Relaxed structures from a DFT study of Cd on In's site at the In core of the 30° Shockley partial in InP (F-43m)

They can include metastable forms and reference structures, such as a clean host or a free molecule. Learned potentials proposed many of the starting structures, and made any amorphous part.

The defect in the dipole's cell (CdIn287P288, net moment 1 μB), relaxed in r2SCAN:
576
Lattice="22.3452 -20.4671 0.9988 21.172 20.4671 -0.9253 0 0 16.707" pbc="T T T"
P 13.006 9.794 -0.408
P 27.512 9.778 -0.254
In 15.436 10.637 -0.276
In 29.907 10.645 -0.338
P 15.466 13.193 -0.256
P 17.895 6.389 -0.226
P 25.142 6.374 -0.191
In 20.314 7.23 -0.189
In 27.545 7.223 -0.247
P 20.284 9.784 -0.207
In 22.696 10.63 -0.201
P 22.698 13.186 -0.164
In 17.886 14.048 -0.174
In 25.103 14.037 -0.197
In 25.215 3.819 -0.126
P 17.973 16.605 -0.079
P 25.13 16.592 -0.115
In 20.389 17.47 -0.057
In 15.861 0.445 0.036
In 22.941 0.413 0.03
P 13.523 -0.477 0.141
In 27.99 -2.987 0.242
In 13.548 -3.032 0.294
P 30.531 -7.227 0.39
P 32.982 -3.739 0.365
In 11.176 -6.564 0.485
In 32.955 -6.319 0.474
P 11.227 -4.049 0.495
P 8.737 -7.281 0.621
In 6.346 -3.005 0.739
In 35.445 -2.939 0.825
P 6.393 -0.441 0.874
In 4.058 0.47 0.993
P 42.945 -0.436 1.093
In 40.543 0.424 1.148
P 4.408 3.004 1.246
P 35.619 -0.393 1.261
In 6.859 3.836 1.305
P 6.923 6.392 1.421
In 35.927 3.9 1.521
P 9.976 -0.635 1.633
P 35.968 6.449 1.561
In 9.361 7.211 1.617
P 11.893 2.924 1.718
P 33.524 3.126 1.697
In 31.144 7.291 1.711
P 31.13 9.836 1.734
In 11.798 10.679 1.663
In 14.303 3.83 1.845
P 14.245 6.386 1.764
P 28.762 6.388 1.834
P 16.655 9.785 1.822
In 26.31 10.628 1.843
In 28.822 3.828 1.902
P 21.525 6.377 1.907
In 16.67 7.23 1.852
In 23.936 7.224 1.899
P 23.904 9.78 1.885
In 19.074 10.635 1.88
P 19.093 13.193 1.916
P 26.305 13.184 1.876
In 21.505 14.046 1.934
P 31.269 -0.454 2
P 19.185 2.975 1.956
P 26.426 2.968 1.966
In 21.598 3.822 1.975
P 21.57 16.604 2.028
In 23.978 17.47 2
P 24.176 -0.442 2.117
In 12.245 0.414 2.144
In 19.351 0.427 2.138
In 26.575 0.414 2.085
In 21.934 -16.62 2.247
P 16.949 -0.425 2.187
P 19.526 -17.483 2.294
P 22.005 -14.061 2.334
In 24.421 -13.21 2.341
In 21.995 -6.392 2.341
P 21.925 -3.837 2.266
In 17.101 -2.978 2.3
In 24.339 -2.994 2.275
In 33.519 0.654 2.326
In 17.202 -13.188 2.398
P 24.445 -10.651 2.372
P 17.201 -10.634 2.427
In 19.611 -9.791 2.376
In 26.867 -9.807 2.417
P 19.582 -7.235 2.359
P 26.857 -7.247 2.386
In 14.752 -6.401 2.448
P 14.708 -3.844 2.409
P 29.232 -3.839 2.359
In 31.657 -2.962 2.388
In 29.281 -6.398 2.458
In 9.962 -3.1 2.478
P 31.729 -10.682 2.561
In 12.374 -9.814 2.568
P 12.356 -7.264 2.61
P 34.165 -7.214 2.596
In 7.532 -6.435 2.719
In 36.603 -6.395 2.819
P 7.56 -3.883 2.777
In 7.823 0.432 2.804
P 36.659 -3.836 2.919
In 39.106 -3.013 3.012
P 2.968 -0.436 3.099
P 39.369 -0.46 3.232
In 0.575 0.435 3.154
In 36.981 0.375 3.33
P 8.135 2.932 3.377
P 37.1 2.962 3.567
In 10.592 3.729 3.745
P 10.585 6.312 3.728
In 34.773 7.277 3.666
In 32.378 3.988 3.813
P 32.346 6.516 3.8
In 13.002 7.218 3.834
P 13.006 9.79 3.771
In 29.925 10.658 3.836
In 27.556 7.237 3.925
P 27.524 9.793 3.922
In 15.433 10.638 3.9
P 15.457 13.199 3.922
P 15.526 2.972 3.971
P 30.037 2.967 3.974
In 17.954 3.817 4.029
In 25.22 3.822 4.048
P 17.889 6.372 3.951
P 25.153 6.379 3.985
In 20.307 7.224 3.989
P 20.287 9.781 3.969
In 22.699 10.634 3.976
P 22.716 13.194 4.011
In 17.881 14.041 4.007
In 25.123 14.053 3.978
In 30.124 0.387 4.129
P 22.818 2.971 4.071
P 17.946 16.6 4.109
P 25.194 16.615 4.059
In 20.365 17.462 4.124
P 27.736 -0.454 4.209
P 20.588 -0.435 4.213
In 15.661 0.428 4.237
In 22.984 0.42 4.2
P 23.129 -17.474 4.334
In 25.549 -16.611 4.34
In 20.718 -2.987 4.348
In 18.319 -16.626 4.392
P 25.629 -14.054 4.434
In 20.798 -13.207 4.428
P 23.207 -7.242 4.436
In 18.378 -6.392 4.45
P 18.316 -3.838 4.381
P 25.563 -3.847 4.38
In 27.985 -2.999 4.422
P 13.221 -0.433 4.37
P 18.389 -14.062 4.472
In 28.054 -13.207 4.501
P 20.813 -10.647 4.462
P 28.092 -10.645 4.517
In 16.002 -9.795 4.526
In 23.228 -9.8 4.457
P 15.974 -7.243 4.519
In 25.628 -6.403 4.463
P 32.988 -3.728 4.543
In 13.475 -2.983 4.476
P 13.601 -10.648 4.623
In 30.521 -9.794 4.629
P 30.535 -7.221 4.567
In 11.112 -6.356 4.672
In 32.957 -6.314 4.657
P 11.057 -3.765 4.689
P 8.732 -7.256 4.798
In 6.435 -2.997 4.907
In 35.459 -2.976 5.012
P 6.735 -0.437 4.997
In 4.288 0.429 5.134
In 33.594 0.65 5.136
P 42.88 -0.444 5.289
In 40.49 0.426 5.366
P 4.444 2.983 5.411
P 35.839 -0.47 5.469
In 6.883 3.819 5.462
P 6.933 6.381 5.584
In 35.958 3.9 5.671
P 35.979 6.449 5.739
In 9.365 7.209 5.786
In 11.797 10.678 5.84
P 11.841 2.888 5.925
P 33.572 3.102 5.868
P 14.23 6.361 5.945
In 31.141 7.294 5.908
P 31.129 9.838 5.917
In 14.273 3.798 6.033
In 28.819 3.83 6.042
P 28.759 6.389 6.008
In 16.659 7.215 6.026
P 16.651 9.772 5.993
In 26.308 10.623 6.018
P 19.19 2.976 6.13
P 26.424 2.968 6.142
In 21.601 3.823 6.148
P 21.526 6.377 6.082
In 23.936 7.223 6.07
P 23.901 9.778 6.061
In 19.071 10.627 6.055
P 19.096 13.184 6.088
P 26.298 13.177 6.059
In 21.508 14.044 6.105
P 31.479 -0.384 6.204
P 21.578 16.603 6.189
In 23.984 17.478 6.156
P 16.969 -0.434 6.283
P 24.164 -0.443 6.313
In 19.364 0.427 6.272
In 26.559 0.415 6.292
In 21.922 -16.615 6.427
P 19.513 -17.48 6.471
P 22 -14.057 6.512
In 24.415 -13.199 6.519
P 24.446 -10.641 6.548
P 19.581 -7.234 6.543
In 21.993 -6.393 6.521
P 14.708 -3.854 6.535
P 21.923 -3.837 6.45
P 29.259 -3.817 6.531
In 17.101 -2.986 6.456
In 24.336 -2.995 6.452
In 17.21 -13.185 6.573
P 17.203 -10.632 6.611
In 19.612 -9.79 6.556
In 26.87 -9.797 6.597
P 26.866 -7.236 6.562
In 14.757 -6.408 6.606
In 29.293 -6.381 6.637
In 31.686 -2.917 6.577
In 12.102 0.406 6.565
P 31.73 -10.684 6.736
In 12.373 -9.819 6.703
P 12.358 -7.271 6.699
P 34.162 -7.216 6.776
In 7.525 -6.449 6.906
In 9.926 -3.099 6.918
In 36.601 -6.406 7.012
P 7.528 -3.902 6.999
P 36.647 -3.848 7.11
In 39.087 -3.002 7.206
P 3.002 -0.426 7.189
In 7.679 0.449 7.23
In 0.604 0.435 7.278
P 39.311 -0.445 7.458
In 36.924 0.457 7.586
P 8.09 2.967 7.579
P 9.931 -0.626 7.743
P 37.103 3.011 7.755
In 34.764 7.289 7.837
In 10.56 3.747 7.942
P 10.575 6.324 7.907
P 13.006 9.789 7.947
In 32.372 3.897 7.959
P 32.359 6.451 7.971
In 12.996 7.219 8.011
In 29.906 10.645 8.014
P 15.555 2.977 8.144
P 30.008 2.999 8.147
P 17.894 6.389 8.129
In 27.545 7.223 8.101
P 20.283 9.784 8.148
P 27.512 9.778 8.099
In 15.437 10.626 8.074
P 15.47 13.179 8.094
P 22.81 2.967 8.249
In 17.968 3.839 8.2
In 25.215 3.82 8.223
P 25.141 6.374 8.162
In 20.312 7.23 8.164
In 22.695 10.631 8.153
P 22.698 13.186 8.191
In 17.888 14.043 8.177
In 25.102 14.037 8.156
P 25.13 16.592 8.24
In 30.212 0.454 8.252
P 17.972 16.599 8.272
In 20.389 17.466 8.294
P 20.538 -0.432 8.397
P 27.814 -0.436 8.369
In 15.859 0.445 8.389
In 22.943 0.414 8.383
P 23.138 -17.475 8.499
In 25.56 -16.614 8.498
In 20.702 -2.984 8.525
P 13.522 -0.477 8.494
In 18.337 -16.618 8.58
P 25.632 -14.057 8.599
In 20.802 -13.204 8.609
P 20.818 -10.645 8.64
In 23.232 -9.797 8.636
P 23.214 -7.24 8.612
In 18.363 -6.387 8.629
In 25.633 -6.396 8.638
P 18.294 -3.83 8.56
P 25.571 -3.838 8.552
In 13.548 -3.032 8.648
In 27.991 -2.988 8.586
P 18.394 -14.057 8.652
In 28.06 -13.221 8.668
P 28.092 -10.656 8.691
In 15.986 -9.79 8.704
P 15.954 -7.234 8.7
P 30.529 -7.228 8.746
P 32.969 -3.74 8.729
P 13.574 -10.623 8.799
In 30.519 -9.801 8.806
In 11.175 -6.564 8.839
In 32.953 -6.324 8.842
P 11.226 -4.049 8.849
P 8.736 -7.281 8.975
In 6.345 -3.005 9.093
In 35.431 -2.984 9.211
P 6.392 -0.441 9.227
In 4.057 0.469 9.348
P 42.956 -0.441 9.453
In 40.559 0.419 9.526
P 35.666 -0.427 9.637
P 4.406 3.003 9.599
In 6.858 3.834 9.659
P 6.921 6.389 9.775
In 35.958 3.906 9.868
P 35.972 6.452 9.909
P 9.975 -0.635 9.986
In 9.36 7.208 9.971
In 11.796 10.678 10.017
P 11.892 2.924 10.072
P 33.545 3.14 10.075
P 14.244 6.385 10.118
In 31.142 7.292 10.057
P 31.13 9.836 10.085
In 14.302 3.83 10.199
In 28.813 3.836 10.243
P 28.76 6.392 10.185
In 16.668 7.233 10.207
P 16.652 9.788 10.179
P 23.902 9.781 10.238
In 19.07 10.637 10.235
In 26.308 10.629 10.194
P 26.304 13.184 10.23
P 19.183 2.976 10.31
P 26.422 2.968 10.316
In 21.595 3.824 10.326
P 21.523 6.378 10.26
In 23.933 7.226 10.25
P 19.088 13.194 10.273
In 21.501 14.046 10.289
P 31.309 -0.464 10.407
In 26.579 0.414 10.436
P 21.565 16.603 10.382
In 23.974 17.468 10.354
P 16.947 -0.425 10.54
P 24.179 -0.442 10.469
In 12.244 0.413 10.498
In 19.348 0.428 10.49
In 33.556 0.656 10.534
P 19.532 -17.484 10.65
In 21.938 -16.62 10.602
P 21.927 -3.836 10.618
In 24.341 -2.994 10.626
P 22.005 -14.061 10.688
In 17.207 -13.186 10.75
In 24.421 -13.211 10.694
P 24.444 -10.652 10.725
In 19.612 -9.79 10.729
P 19.583 -7.235 10.712
P 26.853 -7.249 10.738
In 21.996 -6.391 10.693
P 29.217 -3.839 10.703
In 17.102 -2.978 10.654
P 17.202 -10.633 10.779
In 26.865 -9.808 10.771
In 14.752 -6.401 10.802
In 29.277 -6.4 10.815
P 14.708 -3.844 10.763
In 9.962 -3.1 10.832
In 31.651 -3.004 10.784
P 31.728 -10.687 10.915
In 12.374 -9.814 10.92
P 12.356 -7.265 10.963
P 34.167 -7.22 10.954
In 7.531 -6.434 11.071
P 7.559 -3.883 11.131
In 36.607 -6.386 11.165
In 7.823 0.432 11.157
P 36.651 -3.856 11.265
In 39.071 -3.033 11.359
P 2.971 -0.438 11.455
In 0.58 0.433 11.515
P 39.359 -0.473 11.591
In 36.988 0.4 11.722
P 8.135 2.931 11.731
P 37.116 2.982 11.92
In 34.776 7.277 12.017
In 10.592 3.729 12.099
P 10.585 6.312 12.082
P 13.006 9.79 12.126
In 32.346 4 12.162
P 32.344 6.523 12.15
In 13.001 7.22 12.188
In 29.923 10.661 12.186
P 15.526 2.972 12.325
P 30.015 2.982 12.327
P 17.887 6.375 12.307
P 25.149 6.381 12.336
In 20.306 7.226 12.343
In 27.551 7.241 12.276
P 20.285 9.783 12.324
P 27.523 9.796 12.274
In 22.697 10.636 12.33
In 15.429 10.651 12.257
P 15.448 13.208 12.281
In 25.121 14.052 12.332
P 22.814 2.97 12.421
In 17.953 3.82 12.383
In 25.214 3.825 12.397
P 22.713 13.195 12.366
In 17.87 14.05 12.362
P 25.191 16.614 12.414
In 22.977 0.419 12.547
In 30.11 0.414 12.49
P 17.933 16.606 12.462
In 20.351 17.46 12.476
P 27.736 -0.456 12.561
P 20.583 -0.437 12.564
In 15.661 0.428 12.591
P 23.129 -17.476 12.689
In 18.338 -16.617 12.749
In 25.549 -16.614 12.694
P 18.317 -3.838 12.735
P 25.561 -3.846 12.734
In 20.72 -2.988 12.701
P 13.221 -0.433 12.723
P 18.393 -14.055 12.827
P 25.626 -14.058 12.788
In 20.802 -13.203 12.783
P 20.814 -10.644 12.816
In 23.229 -9.799 12.811
P 23.207 -7.241 12.79
In 18.378 -6.392 12.803
In 25.627 -6.403 12.817
In 13.475 -2.983 12.83
In 27.984 -3.005 12.776
In 28.05 -13.213 12.855
P 28.085 -10.653 12.871
In 16.002 -9.795 12.879
P 15.974 -7.244 12.872
P 30.522 -7.238 12.92
P 32.962 -3.754 12.88
P 13.6 -10.649 12.975
In 30.513 -9.804 12.983
In 11.113 -6.356 13.025
In 32.937 -6.31 13.005
P 11.057 -3.765 13.043
P 8.732 -7.254 13.151
In 6.432 -2.997 13.261
Cd 35.417 -3.006 13.352
P 6.737 -0.438 13.351
In 4.29 0.428 13.49
P 42.876 -0.445 13.644
In 40.483 0.42 13.723
In 33.579 0.671 13.688
P 35.793 -0.468 13.797
P 4.445 2.983 13.765
In 6.883 3.819 13.817
P 6.934 6.38 13.938
In 35.968 3.908 14.023
P 35.975 6.454 14.094
In 9.366 7.211 14.14
P 33.557 3.144 14.213
In 11.798 10.69 14.191
P 11.841 2.889 14.279
P 14.23 6.363 14.299
In 31.136 7.303 14.26
P 16.648 9.78 14.349
P 31.127 9.844 14.267
In 14.274 3.8 14.388
In 28.8 3.842 14.402
P 21.526 6.377 14.435
P 28.754 6.398 14.36
In 16.657 7.221 14.381
In 23.936 7.223 14.425
P 23.901 9.778 14.414
In 19.068 10.632 14.409
In 26.307 10.623 14.372
P 19.091 13.189 14.442
P 26.298 13.177 14.412
P 19.191 2.976 14.483
P 26.412 2.969 14.492
In 21.602 3.823 14.502
In 21.504 14.046 14.459
P 21.572 16.605 14.543
In 23.98 17.477 14.51
P 16.969 -0.434 14.637
P 31.439 -0.406 14.551
In 19.364 0.426 14.625
In 26.539 0.415 14.636
P 24.15 -0.446 14.661
P 19.514 -17.484 14.829
In 21.922 -16.617 14.783
P 21.923 -3.839 14.805
In 17.101 -2.986 14.81
In 24.336 -2.997 14.809
P 22 -14.058 14.866
In 17.209 -13.183 14.928
In 24.414 -13.2 14.873
P 24.445 -10.642 14.902
In 19.612 -9.789 14.91
P 19.58 -7.234 14.897
P 26.862 -7.238 14.917
In 21.993 -6.394 14.876
P 14.709 -3.854 14.889
P 29.245 -3.818 14.892
In 31.686 -2.958 14.903
In 12.103 0.407 14.919
P 17.202 -10.63 14.965
In 26.868 -9.799 14.95
In 14.757 -6.408 14.959
In 29.289 -6.384 14.987
P 31.732 -10.683 15.088
In 12.374 -9.82 15.057
P 12.359 -7.272 15.052
P 34.166 -7.208 15.121
In 7.525 -6.449 15.26
In 9.926 -3.099 15.271
In 36.599 -6.356 15.37
P 7.528 -3.902 15.352
P 36.647 -3.817 15.465
P 3.002 -0.427 15.543
In 39.061 -3.006 15.566
In 0.604 0.434 15.629
In 7.68 0.449 15.585
P 39.271 -0.438 15.798
In 36.877 0.485 15.912
P 8.091 2.967 15.934
P 9.932 -0.626 16.097
P 37.096 3.032 16.116
In 34.762 7.289 16.197
In 10.561 3.749 16.295
In 32.35 3.915 16.329
P 10.576 6.326 16.261
P 32.352 6.465 16.32
In 12.997 7.224 16.364
P 15.556 2.978 16.497
P 29.992 3.001 16.492
In 30.169 0.454 16.598
P 22.811 2.967 16.603
In 17.969 3.838 16.554
P 27.78 -0.438 16.709
P 20.536 -0.432 16.75
P 23.139 -17.476 16.854
In 18.333 -16.611 16.932
In 25.56 -16.614 16.852
P 18.293 -3.83 16.914
P 25.57 -3.84 16.911
In 20.701 -2.984 16.879
P 18.394 -14.052 17.006
P 25.632 -14.057 16.953
In 20.802 -13.202 16.963
In 28.061 -13.22 17.021
P 28.093 -10.655 17.044
P 20.818 -10.644 16.994
In 23.232 -9.797 16.99
P 23.214 -7.24 16.967
In 18.363 -6.387 16.983
In 25.633 -6.397 16.993
In 15.985 -9.79 17.058
P 15.954 -7.233 17.054
P 13.574 -10.622 17.154
In 30.52 -9.799 17.156
